DFT results

crystal & case & theory & remark & ¹⁷O quadrupole coupling constant (C_Q) [MHz] \\
\hline
amorphous-phase InGaZnO$_4$ & O atom (bonded to 1 In and 2 Zn; 3.10 Å from the defect) at interstitial H (charge +1; as a hydroxyl; nearest metals Zn at 2.4 Å, Zn at 2.5 Å, Zn at 2.5 Å, In at 2.7 Å and Ga at 2.9 Å) & LAK on r²SCAN geometries & such values missed their lab check; a learned potential made the glass & 4.63 \\